1. WTa (Cmme, #67), +0.5% biaxial strain parallel to (100): r2SCAN mean atomic volume 17.0 Å^3/atom
2. AlYO3 (R32, #155): HSE06@PBE calculated bandgap 6.04 eV
3. Ir2PdRuSi8 (P2/m, #10), at 2.5 gigapascals: PBE cell length a 6.914 Å, unit cell dimension b 4.073 Å, cell length c 6.969 Å, ρ 7.328 g/cc, average distance from each atom to its closest neighbor 2.449 Å, avg. NN distance at the Pd site (8 neighbors) 2.496 Å
4. anatase TiO2 (I41/amd), +2.4% biaxial strain in the (001) plane: PBE frequency of the lowest Γ-point optical mode (negative values denote imaginary frequencies) 26.35 1/cm, mean electronic dielectric constant ε∞ 6.789, orientationally averaged refractive index in the long-wavelength limit 2.606, optical birefringence (extraordinary minus ordinary) -0.075 [lab value: unstrained TiO2 (anatase, I41/amd): electronic permittivity 6.25 (single crystal, from square of refractive index), refractive index 2.5612 (at 589.3 nm), size of the birefringence 0.073 (at 589 nm, uniaxial negative)]
5. Fe6Sr4TeO16 (Fmm2, #42): PBE+U cell length a 14.16 Å, unit cell dimension b 14.22 Å, cell length c 10.11 Å
6. TiZr6GeO16 (C2, #5), -3.6% biaxial strain parallel to (001): r2SCAN cell length a 11.21 Å, unit cell dimension b 4.852 Å, cell length c 10.29 Å, ρ 5.908 g/cc, average distance from each atom to its closest neighbor 1.946 Å, d_min(O–first shell) 1.763 Å
7. TaBiCs4F12 (P-3m1, #164): PBE heat of formation -2.93 eV per atom
8. PbAl2ZrO6 (I-42m): rSCAN mean atomic volume 10.3 Å^3/atom
9. Ni3CoSi8 (Pm-3m, #221): revPBE (remark: doubtful) average DOS within approximately ±0.4 eV of the Fermi level 0.180 states/eV per atom
10. ordered In0.5Al0.5Bi (R3m, #160), +1.6% biaxial strain parallel to (0001): PBE calculated bandgap 0.00 eV
11. SnWO5 (Cc), -3% uniaxial strain along [010], other dimensions held: r2SCAN average distance from each atom to its closest neighbor 1.873 Å, d_min(Sn–first shell) 1.943 Å, longest Sn–neighbour distance in the first coordination sphere 2.223 Å
12. Hg3Cd3Se2Te4 (P3m1, #156): HSE06 calculated bandgap 0.39 eV